Calculations on an O atom (bonded to 1 In and 2 Ga at 1.82 to 2.10 Å) in a-InGaZnO<sub>4</sub> (low density, 5.53 g/cc) (defect-free, quenched sample 8) with r2SCAN (remark: such values missed their lab check; a learned potential made the glass) yield a ¹⁷O C_Q of 5.53 MHz and a quadrupole asymmetry parameter η of 0.46.
Calculations on SiH3(NSi2H6) adsorbed on a-SiO<sub>2</sub> with a surface OH coverage of 4.1 per nm² (1.45 nm² cell) with transition-state theory on rev-vdW-DF2//r2SCAN+rVV10 (remark: not checked against measurements; one patch of a glass that a learned potential made; the slab has a lower form) yield an Arrhenius E<sub>des</sub> for intact molecular desorption at 250 °C of 0.54 eV, a 150 °C rate constant for desorption as the intact molecule, as log10(k/s⁻¹) of 10.9, a 250 °C rate constant for desorption as the intact molecule, as log10(k/s⁻¹) of 12.1 and a 350 °C rate constant for desorption as the intact molecule, as log10(k/s⁻¹) of 13.0.
With PBEsol, we obtain for the P-doped (10-11)[1-210] symmetric tilt GB in hcp Ru (one solute atom per 0.66 nm²) (remark: only its sign in r2SCAN was checked against measurements) a change in ideal work of separation per segregant atom, Rice-Wang thermodynamic model, segregant at its most favourable site on either fracture surface (negative if embrittling) of -2.02 eV.
With r2SCAN+rVV10, we obtain for the etch step (*Si)3SiF + F(g) → (*Si)2SiF2 + *Si• (F• breaking the Si-Si back bond) on Si(111) covered by 1 ML H (one per top Si atom) (1.15 nm² cell) (remark: this method missed its lab check on barriers; a barrierless path may exist; its electronic state is in doubt; semilocal DFT tends to lower or remove radicals' barriers; the etchant has already bound at the start; the saddle may be that of another motion) a forward activation energy, relative to the initial state (IS) of 0.52 eV and a transition-state energy relative to the separated reactants of -2.70 eV.
With LAK, we obtain for Hf<sub>3</sub>Ni<sub>4</sub>Ge<sub>4</sub> (space group Immm) (r2SCAN structure, axes a < b < c) an average Fermi velocity of 3.77 ×10⁵ m/s.
With r2SCAN+rVV10, we obtain for an α-In<sub>2</sub>Se<sub>3</sub>-type In<sub>2</sub>S<sub>3</sub> monolayer (uniform polarization reversal at fixed lattice) (remark: not checked against measurements; rough) a barrier out of a deeper well on the path of 49 meV per 5-atom cell.
With RPBE//rev-vdW-DF2, we obtain for the formation of 2 H* from surface-bound H<sub>2</sub> on the (110) facet of Mo with CO already adsorbed at an areal density of 12.5 nm⁻² (1.12 nm² cell) (remark: not checked against measurements) a reaction energy with each species adsorbed separately of 0.04 eV.
With HSE06 on r2SCAN+rVV10 geometries, we obtain for a free-standing (100) film of 8 cation layers cut from tetragonal (P42/nmc) HfO2 (indexed on a 3.6 × 3.6 × 5.2 Å cell, with 1 HF taken up on each face per 37 Å² cell) (remark: not checked against measurements; it may have no barrier to the lower form; only metastable) a surface formation energy (mean of both faces, relative to the crystal and free HF at 0 K) of 0.39 J m-2 and an E − E<sub>ref</sub> (ref.: bulk monoclinic P21/c with isolated HF at 0 K) of 266.1 meV per cation.
Calculations on the He + Ru system (two neutral atoms in free space) (lowest electronic state found, head-on collision, by centre-of-mass energy) with scalar-relativistic Hartree-Fock (remark: not checked against measurements) yield an apsis of the collision at 1000 eV of 0.2682 Å and an apsis of the collision at 3000 eV of 0.1506 Å.
With PBE0-D3(BJ)//ωB97X-D3(BJ), we obtain for the gas-phase dissociative electron attachment e⁻ + GeMe2(SiH3) → GeMe(SiH3)⁻ + CH3 (remark: not checked against measurements) a thermodynamic energy threshold E<sub>thr</sub> at 0 K of 0.95 eV.